First-principles data

Calculations on the etch step (*O)3SiF + HF(g) → (*O)2SiF2 + *OH (HF breaking the Si-O back bond, with a neighbouring group of the surface as the proton's relay) on amorphous SiO2 with a free OH density of 1.4 nm⁻² (at the silicon atom that originally has one 1.58 Å Si-F bond and 1.63, 1.63 and 1.65 Å Si-O bonds, losing the 1.63 Å bond, 1.45 nm² per cell) with transition-state theory on r2SCAN+rVV10 (remark: this method missed its lab check on barriers; one patch of a glass that a learned potential made; one site of one small amorphous model; other bonds change too; the surface is metastable, as it has a lower form) yield a log10 of the rate of crossing the barrier in s⁻¹ (from the gas at 1 Torr, per free site, 25 °C) of -14.6, a log10 of the rate of crossing the barrier in s⁻¹ (from the gas at 1 Torr, per free site, 250 °C) of -6.9, a log10 of the rate of crossing the barrier in s⁻¹ (from the gas at 1 Torr, per free site, 600 °C) of -2.8, a log10 of the rate constant of crossing the barrier in s⁻¹ (from the adsorbed state, 25 °C) of -12.5, a log10 of the rate constant of crossing the barrier in s⁻¹ (from the adsorbed state, 250 °C) of -1.8 and a log10 of the rate constant of crossing the barrier in s⁻¹ (from the adsorbed state, 600 °C) of 3.9.

With transition-state theory on HSE06-D3(BJ)//r2SCAN+rVV10 with a ωB97M-V cluster correction, we obtain for the etch step (*Si)GeH2(OH) + HCl(g) → *SiH + GeH2Cl(OH)(g) (HCl breaking the last Ge-Si back bond) on Si(111), with one H on each top Si atom (1.15 nm² cell) (remark: r2SCAN+rVV10 missed its lab check on barriers) a log10 of the rate of crossing the barrier in s⁻¹ (from the gas at 1 Torr, per free site, 25 °C) of -23.3, a log10 of the rate of crossing the barrier in s⁻¹ (from the gas at 1 Torr, per free site, 250 °C) of -12.2, a log10 of the rate of crossing the barrier in s⁻¹ (from the gas at 1 Torr, per free site, 600 °C) of -6.2, a log10 of the rate constant of crossing the barrier in s⁻¹ (from the adsorbed state, 25 °C) of -19.4, a log10 of the rate constant of crossing the barrier in s⁻¹ (from the adsorbed state, 250 °C) of -5.8 and a log10 of the rate constant of crossing the barrier in s⁻¹ (from the adsorbed state, 600 °C) of 1.4.

Calculations on the reaction P(SiH3)3(g) + Cl* → P(SiH3)2* + SiH3Cl(g) (exchange with a surface group; the two bonds swap partners) at a surface Ge atom next to Ge on Cl-covered Si(001)-2×1 (2.36 nm² cell) with transition-state theory on HSE06-D3(BJ)//r2SCAN+rVV10 (remark: not checked against measurements) yield a log10 of the rate of crossing the barrier in s⁻¹ (from the gas at 1 Torr, per free site, 400 °C) of -4.9, a log10 of the rate of crossing the barrier in s⁻¹ (from the gas at 1 Torr, per free site, 600 °C) of -4.1, a log10 of the rate of crossing the barrier in s⁻¹ (from the gas at 1 Torr, per free site, 800 °C) of -3.5, a log10 of the rate of crossing the barrier in s⁻¹ (from the gas at 1 Torr, per free site, 1000 °C) of -3.1, a log10 of the rate constant of crossing the barrier in s⁻¹ (from the adsorbed state, 400 °C) of 3.4 and a log10 of the rate constant of crossing the barrier in s⁻¹ (from the adsorbed state, 600 °C) of 4.8.